First-principles data

Calculations on the reaction SiH4* + Cl* → SiH3* + HCl* on Ni/Si-terminated NiSi(010) (axes b < a < c) with harmonic transition-state theory on RPBE//rev-vdW-DF2 yield a base-10 logarithm of the per-site forward rate constant in s⁻¹ at 200 °C and unit coverages of 0.9, a base-10 logarithm of the per-site forward rate constant in s⁻¹ at 300 °C and unit coverages of 3.1 and a base-10 logarithm of the per-site forward rate constant in s⁻¹ at 400 °C and unit coverages of 4.6.
With PBEsol, we obtain for the band of the Si-H stretch of SiH bonded to two Cl and Si (one mode per cell) at the reacting site after the step SiH2Cl2(g) → SiHCl2* + H* (at two neighbouring top atoms (bare Si and bare Si)) on H-terminated Si(111) (apart from the reaction site) (cell area 1.2 nm²) (remark: not checked against measurements; the product may have lower forms) an absolute IR intensity A per cell (E-field perpendicular to the surface) of 3.1 km/mol.